With r2SCAN+rVV10, we obtain for Al grown pseudomorphically on the clean ZrN(100) surface (θ = 3 ML) a workfunction of 4.42 eV, a d_min(first layer–N_sub) of 1.97 Å, a first-layer Bader charge per atom of 0.29 e and a magnitude of the Hirshfeld spin moment per top-layer atom of 0.00 Bohr magnetons. With r2SCAN+rVV10 on rescaled rev-vdW-DF2 geometries, we obtain for interstitial N in the subsurface of Si-terminated NiSi2(111) (N areal density 2.0 nm⁻², energetically preferred site in the top 2.58 Å of the solid) (remark: the same calculation in rev-vdW-DF2 missed its lab check on pure metals; a whole plane shifted sideways, so it may depend on the slab's size) an E_abs = E(host + N) − E(host) − [E(NH3, gas) − 3/2 E(H2, gas)] of 2.23 eV and an E_rel with respect to N_ads of 0.59 eV. With RPBE//rev-vdW-DF2, we obtain for surface decomposition of CH3CC* to CH2CC* + H* on the Si termination of NbSi2(10-12) (remark: not checked against measurements) an energy change of the surface reaction, each species adsorbed on its own of 0.52 eV. With transition-state theory on optB88-vdW//r2SCAN+rVV10, we obtain for the reaction HfCp2Cl2 → Hf(C5H5)2Cl* + Cl* (HfCp2Cl2 = dichlorobis(cyclopentadienyl)hafnium) at a full inhibitor layer of acetic acid (bound by AcOH → C2H3O2* + ½ H2; 6.7 per nm²), less one molecule per cell, on pristine Cu(111) (1.48 nm² supercell, gas pressure 10 Pa) (remark: not checked against measurements; a product has no bond to the surface, and might desorb; the inhibitors move aside, over an unknown barrier; the product can fall back, so it assumes a further step that takes 1 s; with estimated vibrations) a log₁₀ of the net reaction rate per surface site (s⁻¹) at 150 °C, side reactions ignored of -21.8, a log₁₀ of the net reaction rate per surface site (s⁻¹) at 250 °C, side reactions ignored of -20.2 and a log₁₀ of the net reaction rate per surface site (s⁻¹) at 350 °C, side reactions ignored of -19.0. With ωB97M-V//ωB97X-D3(BJ), we obtain for the gas-phase dissociation C4F10⁺ → n-C3F7 + CF3⁺ (parent molecule: decafluorobutane) (remark: not checked against measurements) a ΔE_diss(0 K) of 0.82 eV. Calculations on gaseous AlBr with PBE0-D3(BJ) yield a μ of 1.69 D, an E_HOMO of -6.93 eV, a calculated HOMO–LUMO gap of 5.15 eV, a zero-point vibrational energy (ZPVE) of 2.2 kJ mol⁻¹, an absolute entropy at 298 K (standard state) of 240 J/(mol K) and a harmonic vibrational frequency of the most intense IR band of 369 cm⁻¹. With HSE06, we obtain for a W_i center in AlSb (aluminum antimonide) (remark: a lower state may be missing; this method missed its lab check on levels) a zero-phonon transition energy for electron capture by the q = +1 defect of 1.16 eV, a lattice relaxation energy for electron capture by the +1 charge state of 0.14 eV, an average phonon energy for electron capture in charge state +1 of 31 meV, a lower bound to the Huang-Rhys S factor for electron capture at a centre in charge state +1 of 4.5, a classical nonradiative multiphonon (NMP) barrier for electron capture in charge state +1 of 1.85 eV and an E_em (radiative e⁻ capture, initial charge +1) of 1.02 eV. With r2SCAN-D4//ωB97X-D3(BJ), we obtain for electron-impact dissociative attachment of SnBrI3 gas forming SnBrI2 and I⁻ (remark: not checked against measurements) a thermodynamic threshold energy at 0 K of -0.82 eV. With r2SCAN-D4//ωB97X-D3(BJ), we obtain for the gas-phase dissociation NbCl4(NHMe) → NbCl4 + NHMe (remark: not checked against measurements) a bond dissociation energy D_0 of 2.61 eV. With r2SCAN+rVV10, we obtain for one CH4 molecule in Si46N32C26H28 model of a-SiCN:H at 21 at% H (remark: not checked against measurements; the glass is a bond-switching model; for the intact gas, which may also react with the glass; in some cells counted from a lower form of the glass) a solution energy at the most stable site (relative to the free gas, negative if bound, median of 5 cells) of -0.33 eV and an incorporation energy with zero-point correction at the most stable site (from the free gas, negative if exothermic, median over 5 cells) of -0.28 eV. With scalar-relativistic r2SCAN, we obtain for an isolated pair of neutral Fe and As atoms (lowest electronic state found, classical scattering by the repulsive part of the potential, As striking Fe at rest, by laboratory energy) (remark: not checked against measurements) a nuclear contribution to the stopping cross section at 234 eV of 417 eV Å², a nuclear contribution to the stopping cross section at 702 eV of 786 eV Å², a nuclear contribution to the stopping cross section at 2342 eV of 1380 eV Å² and a nuclear contribution to the stopping cross section at 7025 eV of 2090 eV Å². With r2SCAN+rVV10, we obtain for the etch step *TiCl + *Cl → TiCl2(g) (the Ti is an adatom, and takes Cl from the terrace) on Ti(0001) with a terrace Cl coverage of 3.4 nm⁻² (lateral cell area of 1.19 nm²) (remark: not checked against measurements; r2SCAN+rVV10's magnetism here may be an artefact) an activation energy barrier of 0.18 eV and a reverse activation barrier relative to the adsorbed products of 0.18 eV. Calculations on the gas-phase abstraction Ni(tmeda)Cl2 + SiH3 → Ni(tmeda)Cl + SiH3Cl (tmeda: tetramethylethylenediamine) with ωB97M-V//ωB97X-D3(BJ) (remark: this method missed its lab check on transition metals' reaction enthalpies) yield a ΔH of reaction at 298 K of -110.3 kJ mol⁻¹, a Δ_rG(100 °C, 1 bar) of -114.5 kJ mol⁻¹, a Δ_rG(200 °C, 1 bar) of -115.2 kJ mol⁻¹, a Δ_rG(300 °C, 1 bar) of -115.7 kJ mol⁻¹ and a Δ_rG(400 °C, 1 bar) of -116.1 kJ mol⁻¹. With HSE06, we obtain for BaAg2Ge2 in I4/mmm (r2SCAN structure) an average Fermi velocity of 9.25 ×10⁵ m/s. Calculations on dissociative electron ionisation of isolated Pd(CO) (products: Pd, CO⁺, 2 e⁻) with r2SCAN-D4//ωB97X-D3(BJ) (remark: not checked against measurements) yield a thermodynamic threshold energy at 0 K of 16.25 eV. With r²SCAN, we obtain for an O atom (of a hydroxyl; neighbours In at 2.12 Å (which has 5 O), In at 2.31 Å (6 O); H at 0.979 Å; 0.98 Å from the defect) at interstitial H (charge +1; as a hydroxyl; nearest metals In at 2.5 Å, Ga at 2.6 Å, In at 2.7 Å, In at 2.7 Å and In at 2.8 Å) in amorphous In-Ga-Zn-O (In:Ga:Zn = 3:1:1) (remark: such values missed their lab check; a learned potential made the glass) a ¹⁷O quadrupole coupling constant (C_Q) of -5.32 MHz and a η_Q of 0.47. With CCSD(T)//ωB97X-D3(BJ), we obtain for the gas-phase dissociative electron attachment e⁻ + BH2Me → BH2⁻ + CH3 (remark: not checked against measurements; a ground state's spin is unsure) a thermodynamic threshold energy at 0 K of 4.20 eV. Calculations on the gas-phase ligand exchange Zn(CH3)2 + Si2H6 → ZnH(CH3) + CH3SiH2SiH3 with transition-state theory with Eckart tunneling on r2SCAN-D4//ωB97X-D3(BJ) (remark: not checked against measurements) yield a log10 k_HPL at 100 °C (k in cm³/molecule/s) of -32.2, a log10 k_HPL at 200 °C (k in cm³/molecule/s) of -28.3, a log10 k_HPL at 300 °C (k in cm³/molecule/s) of -25.8 and a log10 k_HPL at 400 °C (k in cm³/molecule/s) of -24.0. Calculations on Ru(tmm)(CO)3 adsorbed on Ru(0001) (tmm: trimethylenemethane) with RPBE//rev-vdW-DF2 (remark: the same calculation in rev-vdW-DF2 missed its lab check on binding energies; some starts fell apart, so it may be short-lived) yield a harmonic ΔG_ads at 200 °C, 10 Pa of 0.26 eV, a harmonic ΔG_ads at 300 °C, 10 Pa of 0.55 eV and a harmonic ΔG_ads at 400 °C, 10 Pa of 0.84 eV. Calculations on adsorbed SiOH on Mo(110) with rev-vdW-DF2 (remark: this method missed its lab check) yield a formation energy referenced to gas-phase H2O, SiH4 and H2 of -2.28 eV. With rev-vdW-DF2, we obtain for Hf(NH3)CpCl adsorbed on Hf/N-terminated HfN(100) (remark: this method missed its lab check; the program warned about an electronic state) an E_f [Hf(s)/CH4(g)/HCl(g)/NH3(g)/H2(g) references] of 1.52 eV. With HSE06 on r2SCAN+rVV10 geometries, we obtain for tetragonal (P42/nmc) ZrO2:Y with Y at a cation-site fraction of 12.5% and compensating V_O at an O-site fraction of 3.12% (zero stress, one Zr28Y4O62 special quasirandom structure (SQS)) (remark: not checked against measurements) a calculated band gap E_g (counting any defect levels) of 5.58 eV. With optB88-vdW//r2SCAN+rVV10, we obtain for the reaction [C5H7O2]* + Mo(C6H6)2 → [C5H7O2]Mo(C6H6)* + C6H6 at a full inhibitor layer of acetylacetone (enol) (bound by Hacac → C5H7O2* + ½ H2; 2.7 per nm²) on bare W(110) (1.48 nm² cell) (remark: not checked against measurements; from a constrained structure, not a true saddle) an energy barrier with respect to the adsorbed state of 2.15 eV. With scalar-relativistic PBE0, we obtain for an isolated pair of neutral Cl and Rh atoms (lowest electronic state found, classical scattering by the repulsive part of the potential, by centre-of-mass energy) (remark: not checked against measurements) a transport cross-section σ_tr at E = 100 eV of 3.69 Å², a transport cross-section σ_tr at E = 300 eV of 2.34 Å², a transport cross-section σ_tr at E = 1000 eV of 1.25 Å² and a transport cross-section σ_tr at E = 3000 eV of 0.608 Å².